Computed values

| Compound | Symmetry | System | Functional | Remark | Result |
|---|---|---|---|---|---|
| Mn grain boundary diffusion along the Σ9 (221)[1-10] symmetric tilt boundary in fcc Cu | - | - | PBEsol | the same calculation in r2SCAN missed its lab check | energy change on segregation from the lowest-energy site in bulk Cu (negative if energetically favourable) -0.04 eV |
| gas-phase reaction MoO2Br2 + B(OH)(OSiH3)2 → MoO2(OB(OSiH3)2)Br + HBr | - | second reactant: a molecular model of boron's hydroxyl; surface modeled: silica | transition-state theory with Eckart tunneling on ωB97M-V//ωB97X-D3(BJ) | not checked against measurements; another of the model's groups binds in the highest saddle, which may lie too low | log10 of the high-pressure-limit rate constant (cm³ molecule⁻¹ s⁻¹) at 100 °C -23.3; log10 of the high-pressure-limit rate constant (cm³ molecule⁻¹ s⁻¹) at 200 °C -21.8; log10 of the high-pressure-limit rate constant (cm³ molecule⁻¹ s⁻¹) at 300 °C -20.8; log10 of the high-pressure-limit rate constant (cm³ molecule⁻¹ s⁻¹) at 400 °C -20.0 |
| amorphous oxide with a metal composition of In:Ga:Zn = 2:1:1 | - | Ga atom (bonded to 4 O; 3.26 Å from the defect) at an O vacancy holding two H (charge +2; as one H on metal and a hydroxyl; the missing O was bonded to 1 In, 1 Ga and 2 Zn; nearest metals In at 1.8 Å, Zn at 2.0 Å, Zn at 2.2 Å, Ga at 2.4 Å and Zn at 3.6 Å) | r2SCAN | not checked against measurements; a learned potential made the glass; without the cell's charged background, about 0.2 eV higher per unit of positive charge; with the core hole its sign may differ | ΔE_B(Ga 1s, initial state) with respect to the pristine-film Ga average 0.24 eV; ΔE_B(Ga 1s, initial state) with respect to the same site in the defect-free cell 0.34 eV |
| CH₃OH* → CH₂OH* + H* on ethylbenzene-precovered Mo(110) (1.7 molecules/nm²) | - | 1.75 nm² cell, PhEt: ethylbenzene | harmonic transition-state theory on r²SCAN+rVV10//rev-vdW-DF2 | the same calculation in rev-vdW-DF2 missed its lab check on clean surfaces' barriers; the search may have missed a lower arrangement of the layer; any barrier to entering the layer is left out | log10(s_r) at 300 °C, with s_r the reactive sticking coefficient without blocking by the layer -2.5 |
| electron-attachment-induced CO loss from gas-phase RuH(CO)₄ giving RuH(CO)₃⁻ | - | - | r²SCAN-D4//ωB97X-D3(BJ) | not checked against measurements | reaction threshold energy from thermochemistry at 0 K -0.75 eV |
| Ge(100)-(2×1):H with one H per dimer Ge | - | ordered monolayer of the alkene C20H40 (Ge-H* + R-CH=CH2 → Ge-CH2CH2R*, R = octadecyl), 3.13 molecules per nm², 1 per cell | r²SCAN+rVV10 on rev-vdW-DF2 geometries | this kind of calculation missed its lab check; such changes were mostly too negative | surface-dipole contribution to the work function change on coating (vacuum-level step, no band bending) -0.67 eV |
| clean W(110) | - | tetrakis(dimethylamido)hafnium adsorbed on a full inhibitor layer of hexafluoroacetylacetone (enol) (bound by Hhfac → C5HO2F6* + ½ H2; 2.0 per nm²), 1.48 nm² cell | transition-state theory on rev-vdW-DF2//r²SCAN+rVV10 | not checked against measurements; with estimated vibrations | Arrhenius desorption activation energy of the intact molecule at 250 °C 0.72 eV; log10 k_des (k_des in s⁻¹) for desorption of the intact molecule at 150 °C 10.5; log10 k_des (k_des in s⁻¹) for desorption of the intact molecule at 250 °C 12.1 |
| (310) twin grain boundary in monoclinic HfO₂ | - | - | r2SCAN | from thin grains and few k-points, so it can be tenths of an eV off; the two grains' band edges are offset, which narrows the gap; a lower structure may exist | position of the highest occupied level relative to the bulk valence band edge 0.59 eV; lowest empty level referenced to the bulk CBM 0.00 eV |
| Pb₂ZrTiO₆ | R3m | Y_Pb, on the 3a site with 9 O neighbours at a mean 2.77 Å | r2SCAN | - | shortest Y–O separation, defect charge +1 2.26 Å; off-center distance of the Y dopant, charge state +1 0.33 Å |
| Si (Fd-3m) substitutionally doped with 1.5×10²¹ cm⁻³ Te (3.12 at.%) | - | periodic array of neutral dopants, at the undoped r2SCAN lattice, no spin-orbit coupling | TASK on r²SCAN geometries | not checked against measurements | E_F relative to the CB edge 0.565 eV |
| amorphous InGaZnO₄ with a low mass density of 5.24 g cm⁻³ | - | O atom (bonded to 2 In, 1 Ga and 1 Zn; 3.34 Å from the defect) at an O vacancy (charge +2; the missing O was bonded to 1 Ga and 2 Zn; nearest metals Zn at 1.9 Å, Zn at 2.0 Å, Ga at 2.2 Å, Zn at 3.3 Å and Ga at 3.5 Å) | r2SCAN | such values missed their lab check; a learned potential made the glass; the sign means little, as η is near 1 | oxygen-17 quadrupolar coupling C_Q -2.04 MHz; electric field gradient asymmetry parameter 0.92 |
| c-In₂O₃ | - | Ni_In, charge 0, spin 1/2, on the In site with 6 O at a mean 2.18 Å, about Ci symmetry, nucleus: Ni with 6 O at 1.96 to 2.18 Å, part of the defect and with the most spin | DD-PBE0 on HSE06 geometries | transition-metal guests' couplings missed their lab check; much of the isotropic part may be the PAW potential's error; the orbital term is left out, and may be large | Fermi contact term for ⁶¹Ni 39.2 MHz |